Simulation summary

Formula; Space group; Method; Result
Fe₂IrZn; P4/mmm; r²SCAN; √⟨v_F²⟩ 2.22 10⁵ m/s
VNi2Ir; Pmmn; r²SCAN; "√⟨v_F²⟩ 2.12 10⁵ m/s; plasma frequency anisotropy ω_p,max/ω_p,min 1.70"